{"compound": "SnMg2Li6Se6", "space_group": "R-3", "method": "DFT (r2SCAN)", "bulk modulus [GPa]": 45}
{"compound": "LuBiAlTe3", "space_group": "P-3m1", "method": "r²SCAN+D4", "bulk modulus [GPa]": 23}
{"compound": "InRh2Sc", "space_group": "Fm-3m", "method": "DFT (r2SCAN)", "bulk modulus [GPa]": 166}
{"compound": "Ga3Lu", "space_group": "Pm-3m", "method": "DFT-PBEsol", "bulk modulus [GPa]": 79}